{"compound": "cubic mercury ferrite", "space_group": "Fd-3m, no. 227", "system": "temperature: 300, grain: 50", "method": "Boltzmann equation in PET-OMat, on a structure that the potential relaxed and DFT didn't", "remark": "without scattering by spins", "BTE-calculated LTC along the b axis at 300 K using a machine-learning force field (MLFF) [W/m·K]": 3.25, "lattice thermal conductivity along the c axis at 300 K (BTE, MLIP) [W/m·K]": 3.25, "direction-averaged κ_L for 50 nm grains at 300 K from the phonon BTE with an MLIP [W/m·K]": 2.56}
{"compound": "FeAl2(PO4)3", "space_group": "P-1", "system": "temperature: 300", "method": "Boltzmann equation in PET-OMat, on a structure that the potential relaxed and DFT didn't", "remark": "without scattering by spins", "BTE-calculated LTC along the b axis at 300 K using a machine-learning force field (MLFF) [W/m·K]": 4.64, "lattice thermal conductivity along the c axis at 300 K (BTE, MLIP) [W/m·K]": 4.48}
{"compound": "trigonal LiGaGe2Si5As2", "space_group": "P3m1, no. 156", "system": "temperature: 300", "method": "Boltzmann equation in PET-MAD, on a structure that the potential relaxed and DFT didn't", "remark": "without scattering by electrons", "BTE-calculated LTC along the b axis at 300 K using a machine-learning force field (MLFF) [W/m·K]": 26.37, "lattice thermal conductivity along the c axis at 300 K (BTE, MLIP) [W/m·K]": 3.91}
{"compound": "tetragonal Ni4VO5", "space_group": "I4/m, no. 87", "system": "temperature: 300", "method": "Boltzmann equation in PET-OMat, on a structure that the potential relaxed and DFT didn't", "remark": "without scattering by spins", "BTE-calculated LTC along the b axis at 300 K using a machine-learning force field (MLFF) [W/m·K]": 11.16, "lattice thermal conductivity along the c axis at 300 K (BTE, MLIP) [W/m·K]": 10.90}
{"compound": "orthorhombic Na2CuO2", "space_group": "Immm, no. 71", "system": "temperature: 300", "method": "Boltzmann equation in PET-OMat, on a structure that the potential relaxed and DFT didn't", "remark": "without scattering by spins", "BTE-calculated LTC along the b axis at 300 K using a machine-learning force field (MLFF) [W/m·K]": 17.30, "lattice thermal conductivity along the c axis at 300 K (BTE, MLIP) [W/m·K]": 6.21}
{"compound": "monoclinic Sr3Mg3Mn2Pt4O18", "space_group": "C2/m, no. 12", "system": "temperature: 300", "method": "Boltzmann equation in PET-OMat, on a structure that the potential relaxed and DFT didn't", "remark": "without scattering by spins", "BTE-calculated LTC along the b axis at 300 K using a machine-learning force field (MLFF) [W/m·K]": 8.24, "lattice thermal conductivity along the c axis at 300 K (BTE, MLIP) [W/m·K]": 1.84}
{"compound": "orthorhombic ZnMnSnN3", "space_group": "C222, no. 21", "system": "temperature: 300", "method": "Boltzmann equation in PET-OMat, on a structure that the potential relaxed and DFT didn't", "remark": "without scattering by spins", "BTE-calculated LTC along the b axis at 300 K using a machine-learning force field (MLFF) [W/m·K]": 12.36, "lattice thermal conductivity along the c axis at 300 K (BTE, MLIP) [W/m·K]": 15.69}
{"compound": "full-Heusler Ru2ZrSn", "system": "temperature: 300", "method": "Boltzmann equation in PET-MAD, on a structure that the potential relaxed and DFT didn't", "remark": "without scattering by electrons", "BTE-calculated LTC along the b axis at 300 K using a machine-learning force field (MLFF) [W/m·K]": 31.13, "lattice thermal conductivity along the c axis at 300 K (BTE, MLIP) [W/m·K]": 31.13}